| Formula | Space group | Case | Theory | Remark | Electron effective mass [m_0] |
|---|---|---|---|---|---|
| monoclinic Mg3CdZn4O8 | Pm, monoclinic | - | PBE | - | 0.22 |
| tetragonal LaPbAlTiO6 | P4_2/mmc, tetragonal | under biaxial strain of -3% in the (001) plane, other dimensions fixed | mBJ | doubtful: the result may have an error that comes from the set-up or the analysis | 1.88 |
| cubic Zr3N4 | Fd-3m, cubic | - | GLLB-SC | - | 0.37 |
| tetragonal BaSrTi2O6 | P4/mmm, tetragonal | -1.5% (001) biaxial strain | PBEsol | - | 0.55 |
| tetragonal YPaO4 | I4_1/amd, tetragonal | +1.5% (001) biaxial strain | PBEsol | - | 2.18 |
| Sb2O2ClBr | - | 2D sheet, uniaxially strained in-plane by +2.4%, normal to a shortest lattice vector | LDA | - | 0.25 |
| cubic K2AgAlCl6 | Fm-3m, cubic | +0.8% (001) biaxial strain | LDA | - | 0.30 |
| hexagonal LiAlC | P6_3/mmc, hexagonal | - | PBEsol | doubtful | 0.29 |